zircon-type ZrSiO4, substitutional Er impurity at the Zr site (Er_Zr) by DD-RSH-CAM => shortest Er–O separation, defect charge +1 2.15 Å, erbium displacement from the lattice site in the +1 charge state 0.22 Å, shortest Er–O separation, defect charge 0 2.16 Å, erbium displacement from the lattice site in the 0 charge state 0.12 Å, shortest Er–O separation, defect charge -1 2.24 Å, erbium displacement from the lattice site in the -1 charge state 0.00 Å
Zn2SnO4 (P4122), substitutional Er impurity at the Zn site (Er_Zn), Wyckoff position 4c, coordinated by 4 O at an average distance of 1.99 Å by r2SCAN meta-GGA => shortest Er–O separation, defect charge +1 2.08 Å, erbium displacement from the lattice site in the +1 charge state 0.01 Å
beta-Ga2O3, substitutional Er impurity at the Ga site (Er_Ga), Wyckoff position 4i, 6-fold coordinated by O, average bond length 2.00 Å by DD-RSH-CAM (remark: this charge state isn't settled) => shortest Er–O separation, defect charge +2 2.09 Å, erbium displacement from the lattice site in the +2 charge state 0.41 Å, shortest Er–O separation, defect charge +1 2.15 Å, erbium displacement from the lattice site in the +1 charge state 0.17 Å, shortest Er–O separation, defect charge 0 2.14 Å, erbium displacement from the lattice site in the 0 charge state 0.12 Å
B-Ta2O5 (C2/c), Er on Ta's site by DD-RSH-CAM => shortest Er–O separation, defect charge 0 2.08 Å, erbium displacement from the lattice site in the 0 charge state 0.34 Å, shortest Er–O separation, defect charge -1 2.11 Å, erbium displacement from the lattice site in the -1 charge state 0.18 Å, shortest Er–O separation, defect charge -2 2.09 Å, erbium displacement from the lattice site in the -2 charge state 0.10 Å
ZnInGaO4 (R3m), substitutional Er impurity at the Ga site (Er_Ga) by HSE06 hybrid DFT => shortest Er–O separation, defect charge 0 2.10 Å, erbium displacement from the lattice site in the 0 charge state 0.05 Å
hexagonal La2O3, substitutional Er impurity at the La site (Er_La) by HSE06 hybrid DFT => shortest Er–O separation, defect charge +2 2.17 Å, erbium displacement from the lattice site in the +2 charge state 0.35 Å, shortest Er–O separation, defect charge 0 2.22 Å, erbium displacement from the lattice site in the 0 charge state 0.12 Å, shortest Er–O separation, defect charge -1 2.20 Å, erbium displacement from the lattice site in the -1 charge state 0.12 Å
monoclinic ZrO2, substitutional Er impurity at the Zr site (Er_Zr) by DD-RSH-CAM (remark: this charge state isn't settled) => shortest Er–O separation, defect charge -1 2.18 Å, erbium displacement from the lattice site in the -1 charge state 0.04 Å